Crystal & Symmetry & Case & Method & Calculated bandgap energy [eV] \\
\hline
Y2LaB6 & R-3m & +1% equibiaxial strain in (0001) & LDA & 0.00 \\